crystal & space group & theory & result \\
\hline
NiRh2Ir & P4mm & r²SCAN & plasma frequency 7.31 eV; rms Fermi velocity 5.11 ×10⁵ m/s; resistivity times mean free path 5.05 ×10⁻¹⁶ Ω m²; lowest plasma frequency 6.90 eV; highest plasma frequency 7.51 eV; resistivity times mean free path along best axis 4.80 ×10⁻¹⁶ Ω m² \\
AuGe2Ni & P-3m1, trigonal & r²SCAN & electrons per atom (filled shells, Ge 4p) 2.8; band centre from the Fermi level (filled shells, Ge 4p) -3.84 eV \\